pristine p(2×2)-reconstructed Si(100) with buckled dimers, Cr atom (bonded to 6 C) of intact adsorbed Cr(CO)6, adsorbate coverage of 0.85 per nm² | HSE06 ΔSCF on r²SCAN+rVV10 geometries (remark: its lab check passed, but had no case like this; its calibration, in a metal, may not carry over; less sure, as electrons probably drifted into a level that the hole pulls down; less sure for a transition metal in a compound) | Cr 2p3/2 BE (vs. E_vac of the adsorbate-free surface, one-point calibration to experiment): 580.25 eV
bare Ir(111), Cr atom (in C4CrO4; bonded to 4 C, and to 3 Ir of the surface) of reacted Cr(CO)6 (split into C4CrO4 (on Ir) and 2 × CO (on Ir)), coverage 0.98 per nm² | r²SCAN ΔSCF on r²SCAN+rVV10 geometries (remark: its lab check passed, but had no case like this; its calibration, in a metal, may not carry over; other products may be lower; less sure for a transition metal in a compound) | Cr 2p3/2 core-level binding energy (CLBE, Fermi-level reference, aligned to one measured peak): 573.78 eV